Task: estimate the rev-vdW-DF2 result for NH₂NH adsorbed on the Ru(0001) surface precovered with 9.8 × 10^14 O atoms/cm² (slab cell with a surface area of 1.02 nm²).
Answer: total net Bader charge summed over the adsorbate atoms -0.12 e, ΔΦ_ads -1.13 eV and highest harmonic wavenumber of the adsorbate 3359 1/cm